F2 adsorbed on β-Si3N4(0001) with 6.0 F and 6.0 NH per nm², coverage 0.67 per nm², reacted: split into F (on N) and F (on Si), 1 F-F bond opened
functional: r²SCAN+rVV10
remark: not checked against measurements; other products may be lower
reactive adsorption energy from the gas (negative if exothermic): -2.37 eV